* trigonal Y3N2S (P-3m1): DFT (PBEsol) calculated density 5.58 g/cm³, signed distance to the hull of all other phases (positive above) -4 meV/atom, electronic DOS g(E_F) 0.17 per eV per atom
* cubic ScZr6N8 (Fm-3m): r2SCAN meta-GGA calculated density 6.25 g/cm³, signed distance to the hull of all other phases (positive above) 28 meV/atom, E_coh per atom 6.99 eV/atom, electronic DOS g(E_F) 0.16 per eV per atom
* orthorhombic Ca11Bi2O11 (Pmna): rev-vdW-DF2 calculated density 4.55 g/cm³, signed distance to the hull of all other phases (positive above) 44 meV/atom, electronic DOS g(E_F) 0.03 per eV per atom
* orthorhombic aluminium titanate (Pnma): r2SCAN meta-GGA calculated density 3.70 g/cm³, signed distance to the hull of all other phases (positive above) 41 meV/atom, E_coh per atom 6.53 eV/atom [experiment: Al2TiO5 (orthorhombic, Cmcm): density = 3.67 g/cm³ (298 K)]
* tetragonal BaSr2BiF4 (P4/mmm): r2SCAN meta-GGA calculated density 5.53 g/cm³, signed distance to the hull of all other phases (positive above) 58 meV/atom, E_coh per atom 4.81 eV/atom, electronic DOS g(E_F) 0.10 per eV per atom
* hexagonal Ta3Te4 (P63/m): r2SCAN+rVV10 calculated density 9.73 g/cm³, signed distance to the hull of all other phases (positive above) 54 meV/atom, E_coh per atom 5.35 eV/atom, electronic DOS g(E_F) 0.41 per eV per atom
* orthorhombic TlAgS (Pnma): r2SCAN meta-GGA calculated density 7.84 g/cm³, signed distance to the hull of all other phases (positive above) 13 meV/atom, E_coh per atom 2.92 eV/atom
* CuAl2-type Ta2Ni: r2SCAN meta-GGA calculated density 15.06 g/cm³, signed distance to the hull of all other phases (positive above) -58 meV/atom, E_coh per atom 7.11 eV/atom, electronic DOS g(E_F) 0.85 per eV per atom
* orthorhombic NaGaSnO4 (Pnma): r2SCAN meta-GGA calculated density 5.92 g/cm³, signed distance to the hull of all other phases (positive above) 35 meV/atom, E_coh per atom 4.59 eV/atom
* Lu2CuO4 (I4/mmm): r2SCAN+U calculated density 9.65 g/cm³, signed distance to the hull of all other phases (positive above) 84 meV/atom
* monoclinic HgCdO2 (C2/m): r2SCAN+rVV10 calculated density 9.53 g/cm³, signed distance to the hull of all other phases (positive above) -13 meV/atom, E_coh per atom 2.84 eV/atom
* triclinic BaSr2CaSnSeS4 (P1): r2SCAN+rVV10 calculated density 4.04 g/cm³, signed distance to the hull of all other phases (positive above) 76 meV/atom, E_coh per atom 4.70 eV/atom